First-principles data

## Hf$_{0.367}$Ti$_{0.633}$S$_{3}$ (P2$_{1}$/m), configurationally random alloy
r2SCAN+rVV10 results
E$_{mix}$: 6.4 meV atom⁻¹
interaction parameter of mixing Ω$_{mix}$: 0.111 eV per shared site
crystal density: 4.12 g/cc
unit-cell volume increase over the Vegard value: 0.5 %

## tetragonal Nb$_{2}$RuPtSn$_{2}$(101) slab (I$\bar{4}$2d), half a layer of Pt termination above NbSn and Ru, from the bulk band edges
HSE06 hybrid DFT results
VBM depth below vacuum: 4.9 eV

## SnP4O12 (Pbcn), (001) surface, ending in O (out of 3 O) over O, O, half a plane of P, P, O, 2 O (out of 3 O) and Sn, from the bulk band edges
r2SCAN meta-GGA results
VBM depth below vacuum: 11.4 eV

## ZnInGaO4 (R3m), Al on Zn's site
HSE06 hybrid DFT results
remark: further charges may be stable
donor level (+1/0) above E$_{v}$: 3.00 eV
donor level (+1/0) below E$_{c}$: 0.03 eV